First-principles data

1. native copper oxide modeled as Cu2O(100) with 5.6 bridging OH nm⁻², reaction Mo(MeCp)(CO)2(NO) → Mo(CO)2(NO)* + MeCp* (Mo(MeCp)(CO)2(NO) = dicarbonyl(methylcyclopentadienyl)(nitrosyl)molybdenum), slab cell with a surface area of 1.43 nm²: HSE06-D3(BJ)//r2SCAN+rVV10 (remark: r2SCAN+rVV10 missed its lab check on barriers) ETS − EIS, with the adsorbed state as initial state (IS) 1.89 eV, ETS relative to the separated reactants 0.86 eV
2. a-InGaZnO (In:Ga:Zn = 1:2:1), Ga atom (bonded to 5 O; 3.53 Å from the defect) at interstitial H (charge -1; as H on metal; nearest metals In at 1.8 Å, Ga at 2.2 Å, Ga at 2.7 Å, Zn at 3.1 Å and In at 3.1 Å): HSE06 on r2SCAN geometries (remark: such values missed their lab check; a learned potential made the glass; usually not the lowest form at this charge) quadrupole interaction constant C_Q of the ⁷¹Ga nucleus 13.0 MHz
3. Si-H bond cleavage in Si(SiH3)(OH)2-H (Si cluster model) by aqueous F⁻, plus 3 explicit H2O, etchant conc. 1 M, proceeding associatively: r2SCAN-D4/SMD//B3LYP-D4 (remark: this method missed its lab check) effective activation Gibbs energy at 25 °C (maximum rise above the lowest preceding minimum, reactants included) 52.5 kJ/mol, log10 of the pseudo-first-order Eyring rate constant per bond in s⁻¹ at 25 °C and 1 mol/L etchant 3.6
4. WSi2 (I4/mmm), Co diffusion by exchange with a vacancy, substitutional on the W site, paired with a W vacancy, chemical potentials limited by the elemental phases or spontaneous vacancy formation, competing compounds neglected: r2SCAN (remark: this method missed its lab check; may not be converged with the cell's size; an upper bound; diffusion in real samples may be far faster) Q with thermal equilibrium vacancies (W-rich limit) 9.92 eV, Q with thermal equilibrium vacancies (Si-rich limit) 8.99 eV
5. AlN, vacant N site, ground-state configuration in each charge state: HSE06 (remark: not checked against measurements) formation energy change ΔE_form of the defect in charge state 0 for a -1.5% hydrostatic change in cell volume -10 meV, formation energy change ΔE_form of the defect in charge state 0 for a +1.5% hydrostatic change in cell volume 0 meV, ΔE_form (-2% biaxial strain, (001) plane, q = 0) -146 meV, ΔE_form (+2% biaxial strain, (001) plane, q = 0) -30 meV, strain-induced shift in formation energy for the lowest-energy defect orientation, uniaxial stress along [100], -1% strain, q = 0 -49 meV, strain-induced shift in formation energy for the lowest-energy defect orientation, uniaxial stress along [100], +1% strain, q = 0 -20 meV
6. CH3N adsorbed on C49 TiSi2(021) with Si termination (a < c < b setting): RPBE//rev-vdW-DF2 (remark: the same calculation in rev-vdW-DF2 missed its lab check) formation energy w.r.t. CH4(g) + NH3(g) + H2(g) 0.83 eV
7. C (Fd-3m), Br on C's site, charge +1, no free-carrier scattering, 1e20 defects/cm³: HSE06 (partly with r2SCAN force constants) + T-matrix and Boltzmann transport (remark: the same calculation in r2SCAN missed its lab check on dopants that give free carriers; from a small supercell, whose images affect the defect strongly; the force constants are rough) mean defect-induced phonon scattering rate at 4 THz 4.7 ns⁻¹, mean defect-induced phonon scattering rate at 6 THz 78 ns⁻¹, mean defect-induced phonon scattering rate at 8 THz 860 ns⁻¹, mean defect-induced phonon scattering rate at 12 THz 170 ns⁻¹, mean defect-induced phonon scattering rate at 16 THz 160 ns⁻¹, mean defect-induced phonon scattering rate at 24 THz 140 ns⁻¹
8. CHNH* → HCN* + H* on the N-terminated ε-TaN(10-11) surface: rev-vdW-DF2 (remark: this method missed its lab check) energy barrier for the surface reaction from the adsorbed initial state 1.15 eV
9. CaNi2Si2 (I4/mmm): RPBE + Boltzmann transport (remark: the same calculation in r2SCAN missed its lab check) electron-phonon resistivity at 373 K along [100] 18.7 micro-ohm cm, electrical resistivity due to phonon scattering at 373 K, current along c 16.5 micro-ohm cm, orientationally averaged phonon-limited resistivity at 373 K 17.9 micro-ohm cm
10. gaseous GeF2Cl, name: chlorodifluorogermyl radical: binary-encounter-Bethe (BEB) theory on Hartree-Fock orbitals with an ωB97M-V threshold peak electron-impact TICS 7.20 Å²
11. C2H2(ads) → CHC(ads) + H(ads) on Mo(110) at an O precoverage of 10.7 nm⁻², lateral cell area: 1.12 nm²: harmonic transition-state theory on r2SCAN+rVV10//rev-vdW-DF2 (remark: the same calculation in rev-vdW-DF2 missed its lab check on clean surfaces' barriers; the layer has a lower arrangement that the search missed; the layer rearranges into a higher form than its reference, and a lower one may exist) log10(kf/s⁻¹) at 200 °C -1.8, log10(kf/s⁻¹) at 300 °C 0.9, log10(kf/s⁻¹) at 400 °C 2.8
12. a-Si3N4 surface bearing 4.3 NH2 groups and 4.3 NH groups per nm², reaction N-H* + SiMe3(NEt2) → N-SiMe3* + HNEt2 (SiMe3(NEt2) = (diethylamino)trimethylsilane), slab cell with a surface area of 1.16 nm²: HSE06-D3(BJ)//r2SCAN+rVV10 (remark: r2SCAN+rVV10 missed its lab check on barriers; its edge-sharing tetrahedra may be unusually reactive; one patch of a glass that a learned potential made; the slab has a lower form) ETS − EIS, with the adsorbed state as initial state (IS) 1.47 eV, ETS relative to the separated reactants 0.59 eV
13. a-InGaZnO (In:Ga:Zn = 1:1:4), O vacancy holding one H (charge 0; as H on metal; the missing O was bonded to 2 Ga and 2 Zn; nearest metals Zn at 1.4 Å, Ga at 1.9 Å, Ga at 2.3 Å, Zn at 2.6 Å and Zn at 3.0 Å): LAK on r2SCAN geometries (remark: not checked against measurements; a learned potential made the glass; this form is never the stable one in HSE06) root-mean-square width of the entire electron spin resonance spectrum arising from indium, gallium and hydrogen hyperfine interactions 49.3 mT, rms EPR linewidth ΔB_rms (whole pattern, In, Ga and H hyperfine structure, top-contributing nucleus left out) 5.4 mT, effective fraction of the ~160-atom cell over which the spin is delocalised (participation ratio) 0.049
14. hydrogenated amorphous carbon with 36 atomic percent hydrogen (simulated as C96H54), one Ar atom, most stable site in a single supercell, center 2.4 Å from the nearest unperturbed host atom, shortest guest–host distance d(Ar–H) = 2.55 Å: PBE0-D3(BJ) on r2SCAN+rVV10 geometries (remark: not checked against measurements; the glass is a bond-switching model) gas insertion energy E_ins (w.r.t. the free gas, negative for binding) 0.03 eV
15. dissociative (e,2e) reaction of gas-phase VBr4 leading to neutral VBr3 and the Br⁺ ion: PBE0-D3(BJ)//ωB97X-D3(BJ) (remark: not checked against measurements) thermodynamic threshold (T = 0 K) 14.18 eV
16. silicon atom replacing iridium at the Σ3 [1-10](112) symmetric tilt grain boundary in IrAl of CsCl type, areal solute density 1/0.88 nm⁻²: RPBE (remark: not checked against measurements) Rice-Wang change in work of separation per solute atom, solute at its most stable site on either fracture surface (negative if embrittling) -2.90 eV
17. H interstitial in an amorphous Ga-Zn mixed oxide (Ga:Zn = 1:1 by moles of metal): HSE06 (remark: a learned potential made the glass; not checked against measurements; in r2SCAN it would probably ionise first at some sites) standard deviation of the easiest single hop's barrier height over sites, for H hopping from metal to metal in charge state -1 0.43 eV
18. amorphous SiO2 film with Mo(110) top and bottom electrodes and 1.8 × 10¹⁴ cm⁻² of extra oxygen, O atom (bonded to 2 Si at 1.62 Å with an angle of 139°; 4.4 Å into the amorphous SiO2 from the electrode's outer plane) in a stack: r2SCAN (remark: one small model of the interface; the stack has a lower, rebuilt form) net atomic charge of O from Bader analysis of the ground state -1.68 e, number of electrons gained by the core-ionized atom in bands within ~1 eV of EF 0.00
19. a-InGaZnO (In:Ga:Zn = 4:2:3), In atom (bonded to 5 O; 3.95 Å from the defect) at an O vacancy (charge +2; the missing O was bonded to 2 In, 1 Ga and 1 Zn; nearest metals In at 2.0 Å, Zn at 2.3 Å, Ga at 2.3 Å, In at 2.7 Å and In at 3.4 Å): LAK on r2SCAN geometries (remark: such values missed their lab check, which had only other elements; a learned potential made the glass; the structure isn't a minimum in HSE06) C_Q (e²qQ/h) of ¹¹⁵In 194 MHz
20. the gas-phase dissociation HfCpCl3⁺ → HfCpCl2 + Cl⁺: ωB97M-V//ωB97X-D3(BJ) (remark: not checked against measurements) reaction energy for dissociation at 0 K 8.72 eV
21. α-cristobalite SiO2(101) with 4.9 single silanols per nm², band of the Hf-Cl stretch of Cl bonded to Hf (one mode per cell) at the reacting site after the step O-HfCl3* + NH3 → O-HfCl2(NH2)* + HCl (earlier: HfCl4 binds at O-H and loses Cl as HCl), 1.6 nm² cell: PBEsol (remark: not checked against measurements; the product may have lower forms; less sure, as it couples to atoms that were held) surface-normal component of the infrared intensity per cell 10 km/mol
22. amorphous In-Ga-O with In:Ga = 3:1, O atom (neighbours Ga at 1.94 Å (which has 6 O), In at 2.06 Å (6 O), In at 2.12 Å (6 O)), quenched structure 4, no defects, broadening of 1 eV, energy axis shifted so the ZnO peak matches experiment: r2SCAN with a full core hole (remark: such values missed their lab check; a learned potential made the glass) O K-edge absorption threshold (taken at a cross-section of 0.25 Mb) 531.49 eV, centroid energy of the O K-edge absorption spectrum between 528 and 548 eV 538.56 eV, X-ray absorption peak energy Ep (O K edge, 1st of 5 peaks) 533.5 eV, absorption peak position E_peak at the O K edge (peak 2 of 5) 535.4 eV, photon energy at the 3rd of 5 O K-edge absorption maxima 537.7 eV, O K-edge XANES peak energy (peak 4 of 5) 540.3 eV
23. amorphous InGaZnO4, O atom (neighbours Ga at 1.85 Å (which has 4 O), Zn at 2.10 Å (4 O), Zn at 2.14 Å (5 O), In at 2.22 Å (4 O); 2.32 Å from the defect) at an O vacancy (charge 0; the missing O was bonded to 2 In, 1 Ga and 1 Zn; nearest metals In at 2.0 Å, In at 2.1 Å, Ga at 2.4 Å, Zn at 2.4 Å and In at 3.2 Å), 1 eV broadening, energy scale calibrated to ZnO's measured peak: LAK with a full core hole on r2SCAN geometries (remark: not checked against measurements; a learned potential made the glass) σ_peak (O K-edge absorption, 1st of 3 peaks) 1.63 Mb, O K-edge absorption cross section at the 2nd of 3 peaks 0.49 Mb, O K-edge absorption cross section at the 3rd of 3 peaks 0.49 Mb
24. ML SnTe (structure type: SnS), at +4% strain along the armchair axis with the other axis held, uniform polarization reversal at fixed lattice, s is the path length over all atoms: r2SCAN+rVV10 (remark: not checked against measurements) metal polar displacement (armchair, s = 0.08 Å) 0.29 Å, metal polar displacement (armchair, s = 0.17 Å) 0.23 Å, metal polar displacement (armchair, s = 0.25 Å) 0.17 Å, metal polar displacement (armchair, s = 0.34 Å) 0.09 Å, metal polar displacement (armchair, s = 0.44 Å) 0.00 Å